Computed values

We ran DFT (r2SCAN) on YPdCu4 (F-43m) and found that its smallest copper–copper separation d_min is 2.46 angstrom, its first-neighbor distance r(Pd–Cu) is 2.91 angstrom and its first-neighbor distance r(Y–Cu) is 2.91 angstrom.

We ran DFT (r2SCAN) on Hf4GeSiC2 (P-6m2, hexagonal) and found that its first-neighbor distance r(Hf–C) is 2.27 angstrom, its first-neighbor distance r(Hf–Si) is 2.80 angstrom and its first-neighbor distance r(Hf–Ge) is 2.84 angstrom.

We ran r2SCAN+rVV10 on Tl2Se5 (thallium selenide) (C2/m, monoclinic) and found that its smallest selenium–selenium separation d_min is 2.36 angstrom and its first-neighbor distance r(Tl–Se) is 3.28 angstrom.

When Ni2Se3 (nickel selenide) (R-3c, rhombohedral) is calculated with DFT (r2SCAN), the first-neighbor distance r(Ni–Se) is 2.40 angstrom.

When the Ti-Rh-Zn compound TiRh3Zn2 (Cmmm, orthorhombic) is calculated with DFT (r2SCAN), the first-neighbor distance r(Ti–Rh) is 2.56 angstrom and the first-neighbor distance r(Rh–Zn) is 2.58 angstrom.

When CuCrZrS4 (copper chromium zirconium sulfide) (Imma, orthorhombic) is calculated with DFT (r2SCAN), the first-neighbor distance r(Cu–S) is 2.28 angstrom, the first-neighbor distance r(Cr–S) is 2.45 angstrom and the first-neighbor distance r(Zr–S) is 2.55 angstrom.

We ran r2SCAN+rVV10 on AuSH (Aem2, orthorhombic) and found that its first-neighbor distance r(H–S) is 1.36 angstrom and its first-neighbor distance r(Au–S) is 2.31 angstrom.

We ran r2SCAN+rVV10 on C20H12N4S2Se2 (P21/c, monoclinic) and found that its first-neighbor distance r(C–H) is 1.08 angstrom, its first-neighbor distance r(C–N) is 1.32 angstrom, its smallest carbon–carbon separation d_min is 1.37 angstrom, its first-neighbor distance r(C–S) is 1.71 angstrom and its first-neighbor distance r(N–Se) is 1.79 angstrom.

We ran DFT (r2SCAN) on the Sc-Ti-Co-Ru compound ScTiCoRu (F-43m, cubic) and found that its first-neighbor distance r(Sc–Co) is 2.68 angstrom, its first-neighbor distance r(Sc–Ru) is 2.68 angstrom and its first-neighbor distance r(Ti–Co) is 2.68 angstrom.

We ran DFT (r2SCAN) on the Y-Ru-Ag compound Y10RuAg3 (P63/mmc, hexagonal) and found that its first-neighbor distance r(Y–Ru) is 2.76 angstrom and its first-neighbor distance r(Y–Ag) is 3.08 angstrom.

We ran DFT (r2SCAN) on the Sc-V-Al compound ScV2Al20 (Fd-3m, cubic) and found that its first-neighbor distance r(V–Al) is 2.54 angstrom, its smallest aluminum–aluminum separation d_min is 2.66 angstrom and its first-neighbor distance r(Sc–Al) is 3.10 angstrom.

We ran r2SCAN+U on FeHfF6 (iron hafnium fluoride) (Immm, orthorhombic) and found that its first-neighbor distance r(Hf–F) is 1.99 angstrom and its first-neighbor distance r(Fe–F) is 2.05 angstrom.